crystal & system & theory & remark & bare-substrate work function [eV] \\
\hline
bare Cu(111) surface & ordered monolayer of the amine C6H7N (R-NH2 → RNH2*, R = phenyl), 5.21 molecules/nm², 2 per cell & optB88-vdW on rev-vdW-DF2 geometries & not checked against measurements; noisy by about 0.05 eV & 5.08 \\